DFT results

According to rev-vdW-DF2, breakdown of Ru(C2H4)F4 already adsorbed on ruthenium (0001) into RuF4* and C2H4* has a d(Ru–C) at the transition state for the bond being cleaved of 2.99 Å, a modulus of the imaginary harmonic frequency of the transition structure on a rigid slab of 57 cm⁻¹, a net charge on the adsorbate at the saddle point (Bader partitioning) of -1.38 e and a zero-point energy contribution to the forward activation barrier of -0.11 eV.